near-interface Si vacancy bearing 4 H atoms in the Si4O5N2/Si(001) stack, 3.4 Å from interface 1 on the Si side; DFT-HSE06 (remark: one site in one model; a nearby site is lower; a lower state of another sort isn't counted; a broken-symmetry spin state; not checked against measurements); binding energy (positive if bound) relative to 4 separate atoms of interstitial H 5.5 Å into the Si (Fermi level at mid-gap of Si): 8.66 eV